Calculated properties

At the harmonic transition-state theory on optB88-vdW//rev-vdW-DF2 level, *BH3 → *BH2 + *H over Co(0001) (remark: the same calculation in rev-vdW-DF2 missed its lab check on barriers) shows a log10 of the forward rate constant in s⁻¹ (200 °C) of 10.6, a log10 of the forward rate constant in s⁻¹ (300 °C) of 11.1, a log10 of the forward rate constant in s⁻¹ (400 °C) of 11.5, a log10 of the backward rate constant in s⁻¹ (300 °C, per site at unit coverages) of 10.7 and a log10 of the reaction probability per collision from the gas (300 °C) of 0.0.
According to r2SCAN+rVV10, Pt(MeCp)Me3 adsorbed on bare MgO(100) (coverage 0.71 per nm², intact) has a net Bader charge on the adsorbate of -0.08 e and a vacuum level shift on adsorption of -0.19 eV.